Computed values

DFT-LDA run on AlCl₃, neutral chlorine-site vacancy (V_Cl) in a sheet, 32-atom supercell, Al-rich conditions finished: formation energy = 2.00 eV
DFT-LDA run on CdZnSeTe (R3m), (11-20) surface, 6.3 Å film finished: γ_surf = 0.33 J/m^2
MS2 run on α-quartz GeO₂ (P3₂21) finished: effective mass of electrons = 0.40 m_0
rev-vdW-DF2 run on InGaSe2 (P3m1), sheet, 1 layer (remark: doubtful) finished: electron affinity (EA) = 4.75 eV
DFT (PBE) run on ordered AlSb₀.₅As₀.₅ (P4̄m2), mercury atom occupying an aluminum lattice site (Hg_Al), dopant: Hg, 25% finished: calculated energy gap between occupied and unoccupied states = 0.000 eV
DFT (PBE) run on Sn₂Co (101) surface (I4/mcm), film 10.4 angstroms in thickness finished: electron work function = 4.26 eV
DFT-LDA run on InSbSeSTe, atomically thin sheet (remark: doubtful: it includes the strain energy of another functional's geometry) finished: heat of formation = -0.32 eV/atom
HSE06 hybrid DFT run on ordered Si₀.₂₅Ge₀.₇₅O₂ (C2) finished: calculated bandgap = 5.71 eV
r2SCAN meta-GGA run on Ta3TiSi8 (C222) finished: cell length a = 8.385 angstrom, b-axis lattice constant = 8.618 angstrom, lattice parameter c = 4.774 angstrom
DFT (PBEsol) run on Ru4CoNiAl6 (Cmmm), (010) surface, 18.5 Å film finished: γ_surf = 2.47 J/m^2
r2SCAN meta-GGA run on Ag₂F (112̄0) surface (P3̄m1), film 5.8 angstroms in thickness finished: calculated bandgap = 0.00 eV [experiment: bulk Ag2F (hexagonal, P-3m1): band gap = 0 eV (a metal, no gap)]
DFT (PBE) run on Cu₄AgZr (F4̄3m), tantalum atom occupying a zirconium lattice site (Ta_Zr), 1 out of 4 (remark: doubtful: the average over energy may be far from the value at the Fermi level itself, and can even change the other way) finished: electronic density of states near the Fermi level (within about 0.4 eV) = 0.447 states/eV per atom
PBE+D3(BJ) run on WTaS₂Se₂ (P3m1), neutral tungsten-on-tantalum antisite (W_Ta), relative to the pure elements, supercell of 24 atoms finished: formation energy = 0.65 eV
revPBE run on α-VSr₂O₄ (001) surface (I4/mmm), film 19.2 angstroms in thickness finished: electronic density of states near the Fermi level (within about 0.2 eV) = 0.372 states/eV per atom, spin polarization P close to the Fermi level = 86.78 %, maximum spin magnetic moment on a single atom = 0.878 μ_B
SevenNet-l3i5 (machine-learned potential) run on B2 CoBe, iron atom occupying a beryllium lattice site (Fe_Be), 1 out of 16 finished: substitutional energy = 1.22 eV
DFT (PBEsol) run on Ba2SrTi3O9 (Pm) finished: cell length a = 5.626 angstrom, b-axis lattice constant = 3.928 angstrom, lattice parameter c = 8.861 angstrom